DFT results

* elementary step AlHI* → AlI* + H* on the NiAl(110) surface: non-spin-polarized r²SCAN+rVV10//rev-vdW-DF2 (remark: the same calculation in rev-vdW-DF2 missed its lab check; these minima needn't be the lowest) Ea,fwd (from the adjacent pre-TS minimum) 0.060 eV, ETS − E(local minimum just after the TS) 0.177 eV
* the reaction cyclo[CH(SiI3)CHCHCHCH]* → cyclo[CH(SiI2)CHCHCHCH]* + I* on IrSi(011): non-spin-polarized r²SCAN+rVV10//rev-vdW-DF2 (remark: the same calculation in rev-vdW-DF2 missed its lab check; these minima needn't be the lowest) Ea,fwd (from the adjacent pre-TS minimum) 0.840 eV, ETS − E(local minimum just after the TS) 0.223 eV
* dissociation of adsorbed CH2C(CH)CH2 into adsorbed CH2C(C)CH2 and H on Ru(10-15): non-spin-polarized r²SCAN+rVV10//rev-vdW-DF2 in VASP (remark: the same calculation in rev-vdW-DF2 missed its lab check; these minima needn't be the lowest) Ea,fwd (from the adjacent pre-TS minimum) 0.022 eV, ETS − E(local minimum just after the TS) 0.798 eV
* reaction BBB* → B2* + B* on CsCl-type RuSi(110): non-spin-polarized r²SCAN+rVV10//rev-vdW-DF2 in VASP (remark: the same calculation in rev-vdW-DF2 missed its lab check; these minima needn't be the lowest) Ea,fwd (from the adjacent pre-TS minimum) 0.241 eV, ETS − E(local minimum just after the TS) 0.346 eV